LAK on r²SCAN geometries predicts that an In atom (bonded to 5 O; 3.68 Å from the defect) at an O vacancy holding one H (charge +1; as H on metal; the missing O was bonded to 4 Zn; nearest metals Zn at 1.9 Å, Zn at 2.0 Å, Zn at 2.1 Å, Zn at 2.7 Å and Zn at 3.4 Å) in non-crystalline In-Zn oxide of metal composition In:Zn = 1:3 (remark: such values missed their lab check, which had only other elements; a learned potential made the glass; the sign means little, as η is near 1) has a quadrupole coupling C_Q of ¹¹⁵In of -211 MHz.
r2SCAN meta-GGA predicts that an In atom (bonded to 5 O and 1 H; to 6 O without the defect; 1.98 Å from the defect) at interstitial H (charge -1; as H on metal; nearest metals In at 1.9 Å, In at 2.0 Å, In at 2.6 Å, In at 3.2 Å and In at 3.5 Å) in non-crystalline In-Zn oxide of metal composition In:Zn = 1:1 (remark: such values missed their lab check, which had only other elements; a learned potential made the glass; usually not the lowest form at this charge) has a quadrupole coupling C_Q of ¹¹⁵In of 236 MHz and a field-gradient asymmetry η of 0.70.
HSE06 on r²SCAN geometries gives an In atom (bonded to 5 O; 3.78 Å from the defect) at an O vacancy (charge +2; the missing O was bonded to 1 In and 3 Zn; nearest metals Zn at 1.8 Å, Zn at 2.0 Å, In at 2.7 Å, Zn at 2.7 Å and In at 3.3 Å) in amorphous In-Zn oxide (In:Zn = 2:1) (remark: such values missed their lab check, which had only other elements; a learned potential made the glass) a quadrupole coupling C_Q of ¹¹⁵In of -323 MHz.
HSE06 on r²SCAN geometries predicts that an In atom (bonded to 5 O; 2.51 Å from the defect) at an O vacancy (charge +2; the missing O was bonded to 3 In; nearest metals In at 2.3 Å, In at 2.5 Å, In at 3.0 Å, In at 3.6 Å and In at 3.7 Å) in non-crystalline In-Zn oxide of metal composition In:Zn = 5:1 (remark: such values missed their lab check, which had only other elements; a learned potential made the glass; includes a lasting rearrangement of the glass) has a quadrupole coupling C_Q of ¹¹⁵In of 321 MHz.